First-principles data

AgAsCeO5 (space group C2/c) / r²SCAN / atomic volume 15.9 Å³ per atom
AmFrTe3Zn (space group Cmcm) / r2SCAN+rVV10 / atomic volume 37.4 Å³ per atom
As2Au3Ca8 (space group Cmmm) / r²SCAN / atomic volume 28.0 Å³ per atom
Hf2AgAu (space group Pmma) / r²SCAN / atomic volume 19.3 Å³ per atom
CaNNbO2 (space group P21/c) / r²SCAN / atomic volume 12.2 Å³ per atom
Pt2TaTi (space group P4/mmm) / r²SCAN / atomic volume 15.8 Å³ per atom
FeIrTi2 (space group Fm-3m) / r²SCAN / atomic volume 14.2 Å³ per atom
Au3Ga4MgSr2 (space group P-4m2) / r²SCAN / atomic volume 21.7 Å³ per atom